DFT results

CH₂CH₂OH on Ru(0001) with 3.1 Me-amd nm⁻² preadsorbed, 1.59 nm² cell, Me-amd: N,N'-dimethylacetamidinate
functional: optB88-vdW//rev-vdW-DF2
remark: the same calculation in rev-vdW-DF2 missed its lab check on clean surfaces; the clean surface's cell may differ in width
change in adsorption energy from the clean surface (positive if weaker): 1.06 eV

MoO₂Br₂ adsorbed on Mo(321) with an Al precoverage of 5.4 nm⁻², 1.11 nm² surface supercell
functional: RPBE//rev-vdW-DF2
remark: the same calculation in rev-vdW-DF2 missed its lab check on clean surfaces; it may split as it lands; an adsorbed state may be short-lived
change in adsorption energy from the clean surface (positive if weaker): 1.13 eV

Rh(hfac)(CO)2 adsorbed on Rh(211) precovered with 11.2 B per nm², 1.78 nm² cell, hfac: hexafluoroacetylacetonate
functional: rev-vdW-DF2
remark: this method missed its lab check on clean surfaces; it binds differently on the clean surface
change in adsorption energy from the clean surface (positive if weaker): 0.62 eV

Ir(C₂H₄)₂(2,4-pentanedionate) adsorbed on Ir(111) with a precoverage of 5.0 C₂H₅ per nm², 1.61 nm² cell, acac: acetylacetonate
functional: r2SCAN+rVV10//rev-vdW-DF2
remark: the same calculation in rev-vdW-DF2 missed its lab check on clean surfaces; it may split as it lands; it binds differently on the clean surface
change in adsorption energy from the clean surface (positive if weaker): 2.16 eV